Calculated properties

crystal & symmetry & method & calculated lowest direct band-gap energy E_dir [eV] & experimental value \\
\hline
BeTe & F4̄3m & WC & 3.670 & smallest direct gap 4.2 eV \\
Pb2Bi2Se5 & P-3m1 & GW (G0W0 from PBE) & 0.597 & - \\